DFT results

Q: What does LDA on r2SCAN+rVV10 geometries give for a ferroelectric o-phase (Pca21) Hf$_{0.5}$Zr$_{0.5}$O$_{2}$ (001) layer between two grounded O-terminated IrO$_{2}$ (100) contacts (8 cation planes thick, ordered alloy, rutile IrO2 strained to fit the film, abrupt single-domain model, polarization counted from cubic fluorite, with 1/2 N added for each outermost cation at its top interface, polarized toward the top interface) (remark: the same calculation in HSE06 missed its lab check)?
A: The electron barrier (interface that the polarization points away from) is 3.00 eV, the electron barrier (interface that the polarization points toward) is 2.26 eV, the hole barrier (interface that the polarization points away from) is 0.94 eV and the hole barrier (interface that the polarization points toward) is 1.68 eV.

Q: What does LDA on r2SCAN+rVV10 geometries give for a ferroelectric o-phase (Pca21) Hf$_{0.5}$Zr$_{0.5}$O$_{2}$ (001) layer between two grounded Ti-terminated TiN (111) contacts (8 cation planes thick, ordered alloy, at +1% biaxial strain, rock-salt TiN strained to fit the film, abrupt single-domain model, polarization counted from cubic fluorite) (remark: the same calculation in HSE06 missed its lab check)?
A: The electron barrier (interface that the polarization points away from) is 0.64 eV, the electron barrier (interface that the polarization points toward) is 0.60 eV, the hole barrier (interface that the polarization points away from) is 3.36 eV and the hole barrier (interface that the polarization points toward) is 3.40 eV.

Q: What does PBEsol with a finer k-mesh on r2SCAN+rVV10 geometries give for a wurtzite Al$_{0.86}$B$_{0.14}$N(0001) capacitor with N-terminated MoN(0001) electrodes under short-circuit boundary conditions (MoN of NiAs structure type constrained to the film's in-plane cell, ordered alloy 8 cationic layers thick with minority cations along zigzag chains, one domain, sharp interfaces) (remark: the same calculation in HSE06 missed its lab check; the electrode is strained by up to 6.4%; an electrode reconstructed; sensitive to spin)?
A: The electron barrier (interface that the polarization points away from) is 3.80 eV, the electron barrier (interface that the polarization points toward) is 2.43 eV, the hole barrier (interface that the polarization points away from) is 0.49 eV and the hole barrier (interface that the polarization points toward) is 1.86 eV.

Task: estimate the RPBE on r2SCAN+rVV10 geometries result for a shorted capacitor of tetragonal (P4mm) BaTiO3 (001) on SrO-ended SrRuO3(001) and under TiN(001) (17 cation planes thick, ending in TiO2, cubic perovskite SrRuO3 and rock-salt TiN strained to fit the film, abrupt single-domain model, polarized away from the top interface) (remark: the same calculation in HSE06 missed its lab check; the top electrode is strained by up to 6.1%; sensitive to the k-mesh; sensitive to spin; a band edge is near the Fermi level in r2SCAN+rVV10, so carriers may spill into the film; electrons in the film probably pin an interface's barrier).
Answer: electron barrier (interface that the polarization points away from) 0.04 eV, electron barrier (interface that the polarization points toward) 0.00 eV, hole barrier (interface that the polarization points away from) 1.87 eV and hole barrier (interface that the polarization points toward) 1.91 eV

Task: estimate the PBEsol on r2SCAN+rVV10 geometries result for a shorted KNbO$_{3}$-based FeCAP (P4mm phase, (001) orientation) with Pt(001) electrodes (16 cation layers, NbO$_{2}$-terminated bottom and KO-terminated top, fcc Pt strained to match the film, abrupt interfaces, single domain, polarization up after spontaneous reversal from down) (remark: the same calculation in HSE06 missed its lab check; a band edge is near the Fermi level in r2SCAN+rVV10, so carriers may spill into the film).
Answer: electron barrier (interface that the polarization points away from) -0.08 eV, electron barrier (interface that the polarization points toward) -0.07 eV, hole barrier (interface that the polarization points away from) 1.63 eV and hole barrier (interface that the polarization points toward) 1.62 eV

Q: What does HSE06 band edges on the r2SCAN+rVV10 line-up give for a shorted capacitor of wurtzite Al0.67Sc0.33N (0001) between Ti-ended TiN(111) electrodes (8 cation planes thick, ordered alloy with zigzag chains of the rarer cation, rock-salt TiN strained to fit the film, abrupt single-domain model, with Ru in place of the metal of the electrode's first plane at its top interface, polarized away from the top interface) (remark: this method missed its lab check; the electrode is strained by up to 5.6%; an electrode reconstructed)?
A: The electron barrier (interface that the polarization points away from) is 2.03 eV, the electron barrier (interface that the polarization points toward) is 2.00 eV, the hole barrier (interface that the polarization points away from) is 2.20 eV and the hole barrier (interface that the polarization points toward) is 2.23 eV.

Q: What does TASK on r2SCAN+rVV10 geometries give for a shorted Hf$_{0.5}$Zr$_{0.5}$O$_{2}$ FeCAP (Pca21 phase, (001) orientation) with RuAl(110) on both sides (8 cation planes thick, ordered alloy, CsCl-type RuAl strained to fit the film, abrupt single-domain model, polarization counted from cubic fluorite, with 1 O removed for each outermost cation at its top interface, polarized away from the top interface) (remark: the same calculation in HSE06 missed its lab check)?
A: The electron barrier (interface that the polarization points away from) is 1.85 eV, the electron barrier (interface that the polarization points toward) is 2.12 eV, the hole barrier (interface that the polarization points away from) is 3.52 eV and the hole barrier (interface that the polarization points toward) is 3.24 eV.

Q: What does LDA on r2SCAN+rVV10 geometries give for ferroelectric orthorhombic (Pca2_1) Hf$_{0.5}$Zr$_{0.5}$O$_{2}$(111) sandwiched between short-circuited Ir(111) electrodes (6 cation planes thick, ordered alloy, fcc Ir strained to fit the film, abrupt single-domain model, polarization counted from cubic fluorite, with 1/2 O added and 1/2 H added for each outermost cation at its top interface, polarized toward the top interface) (remark: the same calculation in HSE06 missed its lab check)?
A: The electron barrier (interface that the polarization points away from) is 1.87 eV, the electron barrier (interface that the polarization points toward) is 2.48 eV, the hole barrier (interface that the polarization points away from) is 2.11 eV and the hole barrier (interface that the polarization points toward) is 1.49 eV.

Task: estimate the TASK on r2SCAN+rVV10 geometries result for a shorted capacitor of wurtzite Al0.67Sc0.33N (0001) between Mo(110) electrodes (8 cation planes thick, ordered alloy with zigzag chains of the rarer cation, bcc Mo strained to fit the film, abrupt single-domain model, with Al in place of all the outermost cations at its top interface, polarized away from the top interface) (remark: the same calculation in HSE06 missed its lab check).
Answer: electron barrier (interface that the polarization points away from) 1.36 eV, electron barrier (interface that the polarization points toward) 1.81 eV, hole barrier (interface that the polarization points away from) 2.67 eV and hole barrier (interface that the polarization points toward) 2.22 eV

Task: estimate the HSE06 band edges on the r2SCAN+rVV10 line-up result for a shorted BaTiO$_{3}$-based FeCAP (P4mm phase, (001) orientation) with Cr(001) electrodes (17 cation planes thick, ending in BaO, bcc Cr strained to fit the film, started as one domain, polarity named as it started) (remark: this method missed its lab check; the film split into two opposed domains, so its polarization and field are only means; carriers spilled into the film in r2SCAN+rVV10, so barriers and fields reflect a pinned band edge, not the interface; rough, as the potential in the film isn't linear).
Answer: electron barrier (interface that the polarization points away from) -0.06 eV, electron barrier (interface that the polarization points toward) -0.08 eV, hole barrier (interface that the polarization points away from) 3.32 eV and hole barrier (interface that the polarization points toward) 3.33 eV

Q: What does LDA on r2SCAN+rVV10 geometries give for a short-circuited W(110)/HfO$_{2}$(001)/W(110) capacitor with a polar Pca2_1 film (8 cation planes thick, bcc W strained to fit the film, abrupt single-domain model, polarization counted from cubic fluorite, with 1/2 O removed for each outermost cation at its top interface, polarized toward the top interface) (remark: the same calculation in HSE06 missed its lab check)?
A: The electron barrier (interface that the polarization points away from) is 1.40 eV, the electron barrier (interface that the polarization points toward) is 1.18 eV, the hole barrier (interface that the polarization points away from) is 2.89 eV and the hole barrier (interface that the polarization points toward) is 3.11 eV.

Task: estimate the RPBE on r2SCAN+rVV10 geometries result for ferroelectric orthorhombic (Pca2_1) Hf$_{0.5}$Zr$_{0.5}$O$_{2}$(111) sandwiched between short-circuited Pt(111) electrodes (6 cation planes thick, ordered alloy, fcc Pt strained to fit the film, abrupt single-domain model, polarization counted from cubic fluorite, with La in place of all the outermost cations and 1/2 O removed for each outermost cation at its top interface, polarized toward the top interface) (remark: the same calculation in HSE06 missed its lab check; an electrode reconstructed).
Answer: electron barrier (interface that the polarization points away from) 2.19 eV, electron barrier (interface that the polarization points toward) 2.72 eV, hole barrier (interface that the polarization points away from) 1.90 eV and hole barrier (interface that the polarization points toward) 1.37 eV